When Fr₂NaYF₆ in Fm3̄m, #225 is calculated with r²SCAN shifted to the HSE06 gap, the refractive index at long wavelengths is 1.54, the electronic permittivity is 2.38, the refractive index at 589 nm is 1.55, the Abbe number is 83, the onset of direct absorption at 1 per μm is 8.59 eV and the calculated onset above band gap is 0.01 eV.
When Sc₂Au₂In in P4/mbm, #127 is calculated with r2SCAN, the mean Bader charge (Sc) is 1.64 e, the mean Bader charge (Au) is -1.57 e and the mean Bader charge (In) is -0.15 e.
We ran r2SCAN on CoSn₄Bi in C2/c, #15 and found that its sizes of spin moments (with spin-orbit coupling, Co) is 0.77 μB and its net spin moment (with spin-orbit coupling) is 0.71 μB per formula unit.
When CaAgW2O8 in P-1 is calculated with r2SCAN, the elastic constant (C44) is 25.5 GPa, the elastic constant (C55) is 69.1 GPa, the elastic constant (C66) is 51.6 GPa, the elastic constant (C14) is 6.2 GPa, the elastic constant (C15) is 6.6 GPa and the elastic constant (C16) is -8.8 GPa.
When MoPt₂Ge₂Si in Pmc2₁, #26 is calculated with r2SCAN, the mean Bader charge (Mo) is 0.52 e, the mean Bader charge (Pt) is -0.95 e, the mean Bader charge (Ge) is 0.18 e and the mean Bader charge (Si) is 1.02 e.
When Ca₃CuAl₃Ge₂ in P6̄2m, #189 is calculated with r2SCAN, the volume is 20.2 Å³ per atom.
We ran r2SCAN on MnNi₄Au in F4̄3m, #216 and found that its magnetisation is 0.99 T and its spin polarisation at Fermi level is -63 %.
We ran r2SCAN on La2Cr3O12 in Fddd and found that its mean electron mass is 1.60 electron masses.
When Hg3OsF6 in C2/m is calculated with r²SCAN+rVV10, the energy of formation is -1.54 eV per atom.
We ran r2SCAN on Sc2Rh5GeSi2 in P4/mbm and found that its mean interband ε2 from 800 to 2500 nm is 24.
When Ca₂Rh₃PdSn₄ in P4̄m2, #115 is calculated with r2SCAN, the bulk modulus is 97 GPa.
When GdBiCu₂O₂Se₂ in P4mm, #99 is calculated with HSE06, the calculated band gap is 1.35 eV.